Simulation summary

rev-vdW-DF2//r2SCAN+rVV10 run on amorphous TiO2 with 4.1×10¹⁴ OH/cm², H2 adsorbed on a full inhibitor layer of 3-hexyne (bound by hexyne + H* → C6H11*; 2.7 per nm²), in-plane cell area 1.46 nm² (remark: r2SCAN+rVV10 missed its lab check on layers' densities and losses; one patch of a glass that a learned potential made) finished: E_ads of the molecule (negative = bound) = -0.08 eV
HSE06 ΔSCF on r2SCAN+rVV10 geometries run on a-SiO2 with OH coverage of 4.1 nm⁻², C atom (in a molecule with no bond to the surface; bonded to O and Co; one of 2 alike) of intact adsorbed CoCp(CO)2, surface coverage 0.69 nm⁻² (remark: not checked against measurements; one small patch, and a learned potential made the glass; the surface is metastable, as it has a lower form) finished: core-level C 1s binding-energy shift (relative to C bonded to O and Co in gaseous CoCp(CO)2) = -0.26 eV
HSE06-D3//r2SCAN+rVV10 run on CHF3/m-HfO2(-111), hydroxylated (terminal OH: 2.3 nm⁻², bridging OH: 2.3 nm⁻², H2O: 2.3 nm⁻²), molecular adsorbate, areal density 0.76 nm⁻² (remark: not checked against measurements) finished: energy of adsorption, negative when adsorption is favorable = -0.47 eV
DFT-HSE06 run on diamond cubic Si (space group Fd-3m), interstitial N, charge 0, spin 1/2, about Cs symmetry, nucleus: Si with 1 N at 1.73 Å and 3 Si at 2.29 to 2.65 Å, with the most spin finished: N↑ − N↓ in the atom's Voronoi cell = 0.424 electrons, PAW-sphere s spin population of the atom = 0.021 electrons, site-projected net spin of p character (PAW sphere) = 0.147 electrons, atomic d spin population ρd (PAW sphere) = 0.002 electrons
DFT-PBEsol run on nitrogen at the Σ5 (210)[001] symmetric tilt grain boundary in fcc copper, solute concentration at the boundary of 1 atom/0.86 nm² (remark: the same calculation in r2SCAN missed its lab check) finished: lowest segregation energy, referenced to an interstitial site in bulk Cu (negative values favour segregation) = -0.75 eV
r2SCAN ΔSCF on r2SCAN+rVV10 geometries run on pristine Ir(111), C atom (in C6H18HfN3; bonded to 3 H and N; C-N 1.45 Å) of the adsorbed product of the step Hf(NMe2)4 → Hf(NMe2)3* + NMe2*, surface coverage 0.98 nm⁻² (remark: not checked against measurements; the product may have lower forms; the hole is probably overscreened in this small cell) finished: chemical shift of the carbon 1s binding energy relative to C with 3 H and one N as neighbours in TDMAH vapour, with the surface's pre-adsorption work function added = 0.21 eV, final-state (screening) part of the C 1s shift (relative to C bonded to 3 H and N in gaseous Hf(NMe2)4, after adding the adsorbate-free surface's work function) = -1.61 eV
ωB97M-V/C-PCM//B3LYP-D4 run on Ga-O bond-breaking step in wet etching of Ga2O3 (modeled by the Ga(OH)F(H2O)-OGa(OH)2(H2O) cluster) by liquid water, +3 explicit H2O, pure H2O, hydrolysis (remark: this method missed its lab check; includes the metal's uptake of water; the metal may hold too few waters; forms with a further bridge, which can be much lower, were left out) finished: complexation free energy at 25 °C (reactant complex minus separated reactants) = -17.5 kJ/mol, G(TS) − ΣG(isolated reactants) for Ga–O bond cleavage at 25 °C = 11.2 kJ/mol, Gibbs free energy of the product complex relative to the separated reactants at 25 °C = -6.8 kJ/mol
harmonic transition-state theory on r2SCAN+rVV10//rev-vdW-DF2 run on decomposition of surface-bound HCHO to HCO* and H* on Ru/Si-terminated CsCl-type RuSi (110) (remark: the same calculation in rev-vdW-DF2 missed its lab check on barriers) finished: log10(kf/s⁻¹) at 200 °C = 8.3, log10(kf/s⁻¹) at 300 °C = 9.1, log10(kf/s⁻¹) at 400 °C = 9.7, log10 of the backward rate constant in site⁻¹ s⁻¹ at 300 °C and unit coverages = 8.3, log10 of the reaction probability per incident gas molecule at 300 °C = -0.1
DFT-r2SCAN run on Al3Sc(111)/O-terminated α-quartz SiO2(0001) coincidence interface with Mn substituted on Al sites, Al replaced by a solute atom 3.0 Å from the interface, coverage one solute per 0.87 nm², 3 and 4 surface cells matched, relative rotation 30°, SiO2 strained 1.7% and 1.7% (remark: not checked against measurements; an idealized interface, with no sites tried inside the SiO2; the partner has distorted; a lower structure may exist) finished: energy change on moving the solute from a substitutional site in bulk Al3Sc to the segregation site = 0.07 eV
LAK on r2SCAN geometries run on ZnO (space group P6_3mc) doped with 5.9×10²⁰ cm⁻³ of Sb replacing 1.39% of the Zn atoms, neutral dopants in a periodic supercell, lattice constants fixed at the undoped r2SCAN values, 3m site symmetry, without SOC (remark: not checked against measurements; another form is close in energy, and other methods may prefer it) finished: doping-induced energy shift of the bottom level of the split CB edge manifold = -1.002 eV, fraction of conduction-band-edge spectral weight in the lowest of the split levels = 27 %, doping-induced shift of the second-lowest level of the split conduction band edge = 0.295 eV, fraction of conduction-band-edge spectral weight in the second lowest of the split levels = 72 %
harmonic transition-state theory on optB88-vdW//rev-vdW-DF2 run on amidinate ligand loss Al(Me-amd)(C2H5)2* → Al(C2H5)2* + Me-amd* on mixed Al/Sc-terminated Al3Sc(111), Me-amd: N,N'-dimethylacetamidinate (remark: the same calculation in rev-vdW-DF2 missed its lab check on barriers) finished: log10(kf/s⁻¹) at 200 °C = 10.9, log10(kf/s⁻¹) at 300 °C = 11.3, log10(kf/s⁻¹) at 400 °C = 11.6, log10 of the backward rate constant in site⁻¹ s⁻¹ at 300 °C and unit coverages = 8.3, log10 of the reaction probability per incident gas molecule at 300 °C = 0.0
DFT-PBEsol run on monoclinic P21/c Hf0.5Zr0.5O2, epitaxially strained to the (111) plane of the polar phase at -1% biaxial strain, in its own lowest-energy orientation, single Hf16Zr16O64 SQS (remark: not checked against measurements; the monoclinic phase is strongly distorted) finished: shortest lattice parameter of the pseudocubic cell = 5.055 Å, median of the three pseudocubic lattice parameters = 5.164 Å, longest pseudocubic axis = 5.369 Å
RPBE on rescaled r2SCAN geometries run on ruthenium monoaluminide (RuAl) (space group Pm-3m), V_Al–N complex, N coordination: 1 Al + 4 Ru, one Ru atom shifted from Ru site to Al site (remark: not checked against measurements; the lone vacancy reconstructs, with one Ru atom moved from its own site to a site of Al) finished: Eb of interstitial N to the vacancy (no ZPE, Eb > 0 for attraction) = 0.61 eV, vacancy trap binding energy for the nitrogen interstitial (attraction positive, r2SCAN ZPVE included) = 0.60 eV
r2SCAN-D4//rev-vdW-DF2 run on solid Al(C5H6ClO2)3 (C5H6ClO2 has SMILES CC(=O)C(Cl)=C(C)[O-]), crystal of discrete molecules packed in C2/c, 2 f.u. in the primitive cell (remark: the same calculation in rev-vdW-DF2 missed its lab check on differences between like compounds) finished: sublimation energy excluding zero-point and thermal contributions = 135.9 kJ/mol, subl. enthalpy (298 K, ΔE_static − 2RT approximation) = 131.0 kJ/mol, D4 contribution to ΔE_sub (static) = 89.7 kJ/mol
r2SCAN+rVV10//rev-vdW-DF2 run on SiH2F* -> SiH2* + F* on IrSi(011) with Si termination, in the b < a < c setting (remark: not checked against measurements) finished: reaction energy relative to isolated adsorbed species, without coadsorbate interactions = -0.37 eV
optB88-vdW//rev-vdW-DF2 run on MoON adsorbate on the mixed molybdenum/nitrogen termination of beta-Mo2N(001) (remark: the same calculation in rev-vdW-DF2 missed its lab check) finished: formation energy referenced to solid Mo and gas-phase NH3, H2O and H2 = -0.62 eV